Computed values

Compound & Symmetry & System & Theory & Remark & Result \\
\hline
ZB gallium monoarsenide & - & S$_{As}$–Ga$_{As}$ pair, charge 0, spin 1/2, about C1 symmetry, nucleus: Ga with 1 Ga at 2.43 Å and 3 As at 2.46 to 2.51 Å, 2.43 Å from the atom with the most spin & PBEsol on HSE06 geometries & sensitive to the k-mesh; the isotropic part lacks core polarization & isotropic ⁶⁹Ga hyperfine coupling a 142 MHz; axial ⁶⁹Ga hyperfine coupling b (A∥ = a + 2b) 15.3 MHz \\
otherwise H-covered diamond(111) surface & - & reaction CH3* + H* → CH4(g) (recombinative desorption) at two neighbouring top atoms (C-CH3 and C-H), A$_{cell}$ = 0.88 nm² & HSE06-D3(BJ)//r2SCAN+rVV10 & its k-points omit Γ, so the gap may be too wide & lowest unoccupied level of the slab (after the step, with any gaseous product gone, relative to vacuum) -1.58 eV \\
dissociation of adsorbed H$_{2}$ into 2 adsorbed H on Al/Ir-terminated IrAl(110) precovered with I at 4.9 atoms/nm² & - & slab cell with a surface area of 1.02 nm² & r2SCAN+rVV10//rev-vdW-DF2 & not checked against measurements; it may split as it lands & reaction energy (each species adsorbed separately) -0.62 eV \\
amorphous InGaZnO4 of low density (5.24 g/cm³) & - & In atom (with a share of the trapped electrons; neighbours O at 2.07, 2.22, 2.50 and 2.51 Å; nearest metal Zn at 2.54 Å; 1.91 Å from the defect) at an O vacancy with one H 2.5 Å away (charge -1; as H on metal; the missing O was bonded to 1 In and 2 Zn; the metals nearest to the vacant site are Zn at 1.2 Å, In at 1.9 Å, Zn at 2.8 Å, Ga at 3.1 Å and Ga at 3.4 Å) & HSE06 on r2SCAN geometries & such values missed their lab check, which had only other elements; a learned potential made the glass; metals trap two of the electrons, and in HSE06 such forms are almost never as stable as charge +1 & quadrupole coupling C_Q of ¹¹⁵In -572 MHz; field-gradient asymmetry η 0.63 \\
aminated m-HfO$_{2}$(001) with 3.8 bridging NH$_{2}$ and 3.8 bridging OH per nm² & - & etch step *Hf + *OH + HF(g) → *Hf-F + H2O(g) (HF turning OH into H2O), 1.06 nm² slab cell & RPBE//r2SCAN+rVV10 & not checked against measurements; a higher saddle may lie on the way; other bonds change too; the path doesn't form the gaseous product; the surface is metastable, as it has a lower form & overall barrier (largest rise from any state to a later one, desorption included) 0.24 eV \\
Si-Si bond cleavage in SiH(OSiH$_{3}$)(SiH$_{3}$)-SiH$_{3}$ (a cluster model of the native oxide on silicon) by NH$_{2}$O⁻ in aqueous solution & - & associative pathway, 3 additional explicit waters, etchant concentration 1 mol/L & ωB97M-V/SMD//B3LYP-D4 & this method missed its lab check & Gibbs energy barrier at 25 °C (largest rise from the reactants or any minimum reached first) 55.3 kJ/mol; log10 of the Eyring rate per bond in s⁻¹ (25 °C, 1 mol/L of etchant) 3.1; log10 of the second-order Eyring rate constant per bond in L mol⁻¹ s⁻¹ (25 °C, dilute limit) 7.3 \\
gas-phase reaction Ru(allyl)Cl(CO) + e⁻ → RuCl(CO)⁺ + C3H5 + 2 e⁻ & - & - & CCSD(T)//ωB97X-D3(BJ) & not checked against measurements; some of this molecule's thresholds have a large triples correction & thermochemical threshold energy at 0 K 12.12 eV \\
Os2Al3 & I4/mmm & free-standing 0.36 nm thick (101) film, 6 atomic layers, both faces Al-terminated and cut 0.59 Å above the next Al layer & r2SCAN & this method missed its lab check on elements' work functions & work function 3.65 eV \\
a-SiO$_{2}$ (4.1 OH/nm²) & - & reaction O-H* + O-B(OiPr)2* → (O)2B(OiPr)* + iPrOH (later ligand exchange; following O-H* + B(OiPr)3 → O-B(OiPr)2* + iPrOH; the grafted B is bonded to one O of the surface), A$_{cell}$ = 1.45 nm² & HSE06-D3(BJ)//r2SCAN+rVV10 with a ωB97M-V cluster correction & not checked against measurements; one patch of a glass that a learned potential made & reaction energy (to the separated products) 1.07 eV; reaction energy (to the adsorbed products, before desorption) 0.63 eV; desorption energy of the gaseous product 0.43 eV \\
diamond-cubic germanium & - & Ir$_{Ge}$ center, lowest-energy configuration for each charge state & r2SCAN & the spin is unsure & relaxation volume (charge -1, Fermi level at the valence band top) -2.4 Å³; relaxation volume (charge -1, Fermi level at the conduction band bottom) -9.8 Å³; slope of the formation energy with tensile biaxial strain in the (001) plane (charge -1, Fermi level at the valence band top, minimum over orientations) -52 meV/%; slope of the formation energy with tensile biaxial strain in the (001) plane (charge -1, Fermi level at the valence band top, maximum over orientations) 47 meV/%; slope of the formation energy with tensile strain under uniaxial stress along [110] (charge -1, Fermi level at the valence band top, minimum over orientations) -98 meV/%; slope of the formation energy with tensile strain under uniaxial stress along [110] (charge -1, Fermi level at the valence band top, maximum over orientations) 47 meV/% \\
wurtzite GaN & P63mc & Pd on Ga's site, charge 0, spin 3/2, about C3v symmetry, nucleus: Ga with 4 N at 1.93 to 1.95 Å, 3.2 Å from the atom with the most spin, mean of 3 alike & PBEsol on HSE06 geometries & - & net spin on the atom (in its Voronoi cell) 0.008 electrons \\
CO adsorbed on fluorinated MgO(111), with 13.1 bridging F per nm² & - & coverage 1.09 per nm², intact & rev-vdW-DF2//r2SCAN+rVV10 & not checked against measurements & adsorption energy (negative if bound) -0.08 eV \\